1. amorphous InGaZnO4, 15 O atoms (those within 4 Å of the defect) at an O vacancy holding one H (charge -1; as H on metal; the missing O was bonded to 3 In and 1 Zn; nearest metals Zn at 1.6 Å, In at 1.9 Å, In at 2.4 Å, In at 2.4 Å and Ga at 3.5 Å): DFT (r2SCAN) (remark: not checked against measurements; a learned potential made the glass; metals trap two of the electrons, and in HSE06 such forms are almost never as stable as charge +1; without the cell's charged background, about 0.2 eV higher per unit of positive charge) mean initial-state O 1s binding-energy shift (relative to the same atoms without the defect) -0.12 eV